Crystal & Symmetry & Case & Theory & Remark & Heat of formation [eV atom⁻¹] & measured \\
\hline
HfSnO4 & No. 113 & - & r2SCAN & - & -2.8 & - \\
ZrNiGeSi & No. 31 & - & PBE & doubtful: it includes the strain energy of another functional's geometry & -0.5 & - \\
ScRe6Ge6 & No. 191 & - & r2SCAN & doubtful: it includes the strain energy of another functional's geometry & 0.1 & - \\
TaZrN2 & No. 174 & - & PBEsol & - & -1.5 & - \\
BaCaMg4Sb4 & No. 10 & - & PBEsol & - & -0.7 & - \\
BaIn2 & P4/nmm & - & r2SCAN & - & -0.6 & - \\
BaSrZr2O6 & No. 123 & - & PBEsol & - & -3.4 & - \\
Cd3Al2O6 & No. 160 & - & PBE & doubtful: it includes the strain energy of another functional's geometry & -1.7 & - \\
GePt3S4 & No. 47 & - & LDA & - & -0.4 & - \\
PbGa & No. 119 & - & PET-OMAD-S (machine-learned potential) & - & 0.2 & - \\
Ga2TeSe & P42/mcm & - & PBEsol & doubtful: it includes the strain energy of another functional's geometry & -0.3 & - \\
Sr2TiSnO6 & No. 127 & - & LDA & doubtful: it includes the strain energy of another functional's geometry & -3.1 & - \\
Li2TaVS6 & No. 146 & - & PBEsol & - & -0.9 & - \\
L10 NiCu & P4/mmm & - & PBE & - & 0.0 & - \\
ScCuZn & Cmcm & - & r2SCAN+rVV10 & - & -0.3 & - \\
Hf2Ti2CN3 & No. 166 & - & SevenNet-l3i5 (machine-learned potential) & - & -1.6 & - \\
CrMo2N3 & No. 164 & - & LDA & - & -1.1 & - \\
CdS (cadmium sulfide) & No. 194 & - & r2SCAN & - & -0.7 & CdS (wurtzite, P63mc): formation enthalpy = -157 kJ/mol (298 K) \\
In2GaSb3 & No. 156 & - & PBEsol & doubtful: it includes the strain energy of another functional's geometry & -0.1 & - \\
W2S3Se & No. 164 & P-3m1 configuration, 5% heteroatomic pairs & r2SCAN & doubtful: it includes the strain energy of another functional's geometry & -0.8 & - \\
PbGe3Te4 & Cmmm & - & PBE & - & -0.1 & - \\
VNb2N3 & No. 71 & - & WC & doubtful: it includes the strain energy of another functional's geometry & -1.4 & - \\
GaB3SbN3 & No. 160 & - & PBEsol & - & -0.4 & - \\
BaSnTi2O7 & Imma & - & PBEsol & - & -2.6 & - \\
Zr4HfO10 & R-3m & - & SevenNet-l3i5 (machine-learned potential) & - & -3.3 & - \\
SrMgOTe & No. 63 & - & SevenNet-l3i5 (machine-learned potential) & - & -1.9 & - \\
RbS2VO7 & No. 1 & - & PBE+U & - & -2.1 & - \\
SnGeTeSe & Cm & - & PBEsol & doubtful: it includes the strain energy of another functional's geometry & -0.2 & - \\
PbSnAs2 & No. 160 & - & LDA & doubtful: it includes the strain energy of another functional's geometry & 0.1 & - \\
CrW3C2N2 & No. 42 & - & r2SCAN & - & -0.3 & - \\
In2GaAlO6 & R3 & - & PBEsol & - & -2.1 & - \\
AuZn3 & No. 187 & - & MACE-MPA-0 (machine-learned potential) & - & -0.1 & AuZn3 (Pm-3n): formation enthalpy = -93.8 kJ/mol (298 K) \\